Calculated properties

Calculations on a defect pair of zirconium on the aluminum site and zirconium on the aluminum site in w-AlN (charge -1, spin 1/2, about Cs symmetry, nucleus: N with 3 Al at 1.83 to 1.87 Å and 1 Zr at 2.12 Å, 2.12 Å from the atom with the most spin, mean of 2 alike) with r²SCAN on HSE06 geometries (remark: in a test radical the isotropic part was over 25% off the all-electron value) yield a ¹⁴N Fermi contact hyperfine constant of 2.56 MHz and a dipolar hyperfine coupling T of ¹⁴N (A∥ = A_iso + 2T) of 1.18 MHz.